The reaction C2H5S* → C2H5* + S* at a full inhibitor layer of diethyl sulfide (bound by Et2S → C2H5S* + C2H5*; 2.5 per nm²) on bare Ru(0001) surface (1.57 nm² supercell) was studied in transition-state theory on rev-vdW-DF2//r2SCAN+rVV10 (remark: r2SCAN+rVV10 missed its lab check on layers' densities and losses; the products may lie far above their lowest places; with estimated vibrations), where its log10 of the reverse rate constant in s⁻¹ at 250 °C equals 4.5.
Within transition-state theory on rev-vdW-DF2//r2SCAN+rVV10, MoOCl4 adsorbed on a full inhibitor layer of aniline (bound by aniline → C6H6N* + ½ H2; 2.7 per nm²), less one molecule per cell, on bare W(110) surface (1.48 nm² supercell) (remark: not checked against measurements; its electronic state is in doubt; with estimated vibrations) is found to have a molecular desorption activation energy from the local Arrhenius slope at 400 °C of 5.37 eV, a log10(k_des/s⁻¹) for molecular desorption at 250 °C of -33.8, a log10(k_des/s⁻¹) for molecular desorption at 400 °C of -22.3 and a log10(k_des/s⁻¹) for molecular desorption at 550 °C of -15.0.
Within rev-vdW-DF2//r2SCAN+rVV10, the reaction Co(CO)3(NO) → Co(CO)2(NO)* + CO* at a full inhibitor layer of butanethiol (bound by BuSH → C4H9S* + ½ H2; 6.1 per nm²), less one molecule per cell, on bare Cu(111) surface (1.48 nm² supercell) (remark: not checked against measurements; the inhibitors move aside, over an unknown barrier) is found to have an energy of the adsorbed products relative to the separated reactants of 0.90 eV.
The reaction Hf(NEtMe)4 → HfC12H32N4(H)* (in which the surface's O-H bond parts, with what it took from the surface in brackets; Hf(NEtMe)4 = tetrakis(ethylmethylamido)hafnium) at a full inhibitor layer of bis(dimethylamino)dimethylsilane (bound by SiMe2(NMe2)2 + H* → SiC4H12N* + C2H7N; 1.7 per nm²) on amorphous HfO2 film surface with an areal OH density of 6.7/nm² (supercell area 1.19 nm², p_gas = 10 Pa) was studied in transition-state theory on rev-vdW-DF2//r2SCAN+rVV10 (remark: not checked against measurements; one patch of a glass that a learned potential made; with estimated vibrations), where its log k (base 10, k in s⁻¹) for the surface reaction from the adsorbed state at 250 °C equals 5.8 and its log10 of the forward rate per site in s⁻¹ at 250 °C, ignoring the reverse reaction equals -3.5.
Within transition-state theory on r2SCAN+rVV10, bis(ethylcyclopentadienyl)ruthenium adsorbed on a full inhibitor layer of iodoethane (bound by EtI → C2H5* + I*; 1.7 per nm²) on clean TiN(100) surface (supercell area 1.78 nm², p_gas = 10 Pa) (remark: not checked against measurements; with estimated vibrations) is found to have a lg θ_eq for molecular adsorption at 250 °C, with no reactions considered of 0.0.
Within r2SCAN+rVV10, the reaction O-H* + Y(MeCp)3 → O-Y(MeCp)2* + MeCpH (Y(MeCp)3 = tris(methylcyclopentadienyl)yttrium) at a full inhibitor layer of (dimethylamino)trimethylsilane (bound by SiMe3(NMe2) + H* → SiC3H9* + C2H7N; 2.8 per nm²) on amorphous SiO2 film surface with an areal OH density of 4.1/nm² (1.45 nm² supercell) (remark: a spectator ligand has slipped on or left its metal; one patch of a glass that a learned potential made; the slab has a lower form) is found to have a q_Bader of the reacting O atom at the transition state of -1.51 e, a q_Bader of the reacting H atom at the transition state of 0.40 e, a q_Bader of the reacting Y atom at the transition state of 2.04 e and a q_Bader of the reacting C atom at the transition state of -0.27 e.
Within optB88-vdW//r2SCAN+rVV10, the reaction Ru(C5H5)* + H2 → RuH* + CpH on amorphous WO3 with 4.1 OH per nm² (a model of tungsten's native oxide), carrying the product of O-H* + RuCp2 → O-Ru(C5H5)* + CpH (1.46 nm² cell) (remark: not checked against measurements; one patch of a glass that a learned potential made; the precursor's own reaction is doubtful) is found to have an E_a from the adsorbed state of 1.11 eV, a transition-state energy referenced to the reactants at infinite separation of 1.00 eV, an energy of the adsorbed products relative to the separated reactants of 0.15 eV, a ΔE_r for non-interacting reactants going to non-interacting products of 3.39 eV and a gaseous product desorption energy of 3.24 eV.
The reaction Mo(NMe2)3* + H2 → MoH(NMe2)2* + HNMe2 on amorphous MoO3 with 4.1 OH per nm² (a model of molybdenum's native oxide), carrying the product of O-H* + Mo(NMe2)4 → O-Mo(NMe2)3* + HNMe2 (supercell area 1.46 nm², p_gas = 10 Pa) was studied in transition-state theory on HSE06-D3(BJ)//r2SCAN+rVV10 (remark: not checked against measurements; a spin crossing wasn't calculated; a structure isn't fully relaxed; includes a rearrangement of the surface; its electronic state is in doubt; one patch of a glass that a learned potential made; the precursor's own reaction is doubtful), where its lg(r_net / s⁻¹) per site, competing pathways excluded, T = 150 °C equals -7.3, its lg(r_net / s⁻¹) per site, competing pathways excluded, T = 250 °C equals -5.6, its lg(r_net / s⁻¹) per site, competing pathways excluded, T = 350 °C equals -4.3 and its lg(r_net / s⁻¹) per site, competing pathways excluded, T = 450 °C equals -3.5.
The reaction Si-H* + Ru(tmm)(CO)3 → Si-Ru(CO)3(tmm·H)* (Ru(tmm)(CO)3 = tricarbonyl(trimethylenemethane)ruthenium) on β-Si3N4(0001) functionalized with Si-H (6.0 nm⁻²) and NH (6.0 nm⁻²) (supercell area 1.50 nm², p_gas = 10 Pa) was studied in transition-state theory on HSE06-D3(BJ)//r2SCAN+rVV10 (remark: r2SCAN+rVV10 missed its lab check on sticking probabilities; from a constrained structure, not a true saddle; with estimated vibrations), where its log k (base 10, k in s⁻¹) for the surface reaction from the adsorbed state at 250 °C equals -9.4.
Tricarbonyl(trimethylenemethane)ruthenium adsorbed on a full inhibitor layer of 3-hexyne (bound by hexyne + H* → C6H11*; 2.8 per nm²), less one molecule per cell, on (0001) surface of wurtzite CoO bearing 5.7 bridging OH groups per square nanometre, representing cobalt native oxide (1.40 nm² supercell) was studied in optB88-vdW//r2SCAN+rVV10 (remark: not checked against measurements; this method nearly closes the oxide's gap), where its energy of molecular adsorption, with negative values meaning bound equals -0.80 eV.
The reaction [C4H9O3P]H* + HfCl4 → [C4H9O3P]HfCl3* + HCl at a full inhibitor layer of butylphosphonic acid (bound by BuPO3H2 → PC4H10O3* + ½ H2; 4.8 per nm²) on bare Pt(111) surface (supercell area 1.67 nm², p_gas = 10 Pa) was studied in transition-state theory on r2SCAN+rVV10 (remark: not checked against measurements; from a constrained structure, not a true saddle; with estimated vibrations), where its lg(r_net / s⁻¹) per site, competing pathways excluded, T = 150 °C equals 2.1, its lg(r_net / s⁻¹) per site, competing pathways excluded, T = 250 °C equals 1.7 and its lg(r_net / s⁻¹) per site, competing pathways excluded, T = 350 °C equals 1.4.
Within transition-state theory on optB88-vdW//r2SCAN+rVV10, the reaction MoCl5 → MoCl5* (between the inhibitors) at a full inhibitor layer of butylphosphonic acid (bound by BuPO3H2 → PC4H10O3* + ½ H2; 5.4 per nm²), less one molecule per cell, on bare Co(0001) surface (supercell area 1.47 nm², p_gas = 10 Pa) (remark: not checked against measurements; each molecule is taken to wait as the bound ion; from a constrained structure, not a true saddle; the adsorbed precursor is ionized, so this holds only at about one per cell; the inhibitors move aside, over an unknown barrier; the top may be a constrained point on the way into the layer; with estimated vibrations) is found to have a log k (base 10, k in s⁻¹) for the surface reaction from the adsorbed state at 400 °C of 1.1.